First-principles data

Formula; System; Theory; Remark; Barrier for the forward reaction [eV]; Reverse reaction barrier [eV]; Total-energy change from initial to final state [eV]
Ga dangling bond back-bonded to three N atoms near the Al2SiO5/GaN(0001) interface; 0.9 Å into the GaN from interface 1, the Ga face, (0001), of GaN against Al2SiO5, total charge 0, reaction: Ga-H + H′2 → Ga-H′ + HH′; r2SCAN meta-GGA; "one path at one site in one model; not checked against measurements"; 0.94; 0.66; 0.27
near-interface C dangling bond backed by three Si, SiO2 on the polar faces of 4H-SiC, model 3; 0.8 Å into the 4H-SiC from interface 2, the C face, (000-1), of 4H-SiC against SiO2, total charge +1, reaction: C-H + H on an anion → bare C + H2; HISS; "one path at one site in one model; an end point may not be fully relaxed; the same calculation in HSE06 missed its lab check"; 2.63; 0.15; 2.49